DFT results

the third transition state in the aqueous cleavage of the Si-H bond of Si(OH)2F-H by F⁻ (3 further explicit waters, etchant at 1 mol/L, associative path; at this point: 2 H transfers) was studied in ωB97M-V/SMD//B3LYP-D4, where its q_IAO(central Si) equals 2.03 e and its q_IAO(leaving H) equals -0.40 e.
the second transition state in the aqueous cleavage of the Si-Si bond of SiH2(SiH3)-SiH3 (a cluster model of silicon) by NH3 (3 further explicit waters, etchant at 1 mol/L, direct path with no adduct; at this point: 2 H transfers) was studied in ωB97M-V/SMD//B3LYP-D4, where its q_IAO(central Si) equals 0.73 e and its q_IAO(leaving Si) equals 0.01 e.
the second intermediate in the aqueous cleavage of the Si-H bond of Si(GeH3)2(SiH3)-H (a cluster model of SiGe) by OH⁻ (3 further explicit waters, etchant at 1 mol/L, associative path; at this point: with the bond broken and a new group on the center) was studied in ωB97M-V/SMD//B3LYP-D4, where its q_IAO(central Si) equals 0.59 e, its q_IAO(leaving H) equals -0.50 e and its Si-O WBO (newly formed bond) equals 0.78.
the intermediate in the aqueous cleavage of the Si-Si bond of SiH2(OH)-SiH2SiH3 (a cluster model of silicon) by water (3 further explicit waters, in pure water, direct path with no adduct; at this point: with the bond broken and a new group on the center) was studied in ωB97M-V/SMD//B3LYP-D4, where its q_IAO(central Si) equals 1.38 e and its q_IAO(leaving Si) equals -0.30 e.
Within ωB97M-V/SMD//B3LYP-D4, the second transition structure along the aqueous reaction pathway for water-induced Si–Sn scission in SiGeSn modeled as a SiH3-SnH3 cluster (3 further explicit waters, in pure water, direct path with no adduct; at this point: 2 H transfers) is found to have a q_IAO(central Si) of 1.03 e and a q_IAO(leaving Sn) of 0.12 e.
Within ωB97M-V/SMD//B3LYP-D4, the intermediate in the aqueous cleavage of the Si-Si bond of SiH-Si across the dimer of a nine-atom cage cut from Si(100) and capped with H (a cluster model of silicon) by HF (3 further explicit waters, etchant at 1 mol/L, direct path with no adduct; at this point: with the bond broken and a new group on the center) is found to have a q_IAO(central Si) of 0.72 e, a q_IAO(leaving Si) of -0.37 e and a Si-F WBO (newly formed bond) of 0.58.
Within ωB97M-V/SMD//B3LYP-D4, the second intermediate in the aqueous cleavage of the Si-H bond of SiHF2-H by OH⁻ (3 further explicit waters, etchant at 1 mol/L, associative path; at this point: with the bond broken and a new group on the center) is found to have a q_IAO(central Si) of 1.80 e, a q_IAO(leaving H) of -0.64 e and a Si-O WBO (newly formed bond) of 0.86.
Within ωB97M-V/SMD//B3LYP-D4, the second intermediate in the aqueous cleavage of the Si-Si bond of SiH(OH)-SiH2 in the ring SiH(OH)(SiH2)3 (a cluster model of amorphous silicon) by OH⁻ (3 further explicit waters, etchant at 1 mol/L, associative path; at this point: with the bond broken and a new group on the center) is found to have a q_IAO(central Si) of 1.24 e and a q_IAO(leaving Si) of -0.35 e.